Computed values

crystal, case, functional, remark, result
hydroxylated m-HfO2(-111) with terminal and bridging OH coverages of 2.3 and 2.3 nm⁻², "surface Hf atom (bonded to 6 O, and to F of the adsorbate; 1.9 Å below the adsorbate-free surface's top heavy atom) beside intact adsorbed hexafluoroacetylacetone (enol), 0.76 nm⁻² coverage", PBEsol ΔSCF on r2SCAN+rVV10 geometries, "its lab check passed, but had no case like this; at best metastable, as a reacted form is lower; a bond of the surface opens; less sure for a transition metal in a compound", XPS chemical shift of Hf 4f7/2 from the substrate component 0.21 eV
"SiO2(101) (α-cristobalite, single SiOH: 4.9 nm⁻²)", "Hf atom (in C12H29HfO4; bonded to 4 O, and to 2 O of the surface) of reacted Hf(OiPr)4 (turned into C12H29HfO4 (with H from the slab, on O)), 0.61 nm⁻² coverage", PBEsol ΔSCF on r2SCAN+rVV10 geometries, not checked against measurements; other products may be lower; less sure for a transition metal in a compound, core-level Hf 4f7/2 binding-energy shift (relative to Hf bonded to 4 O in gaseous Hf(OiPr)4) 0.17 eV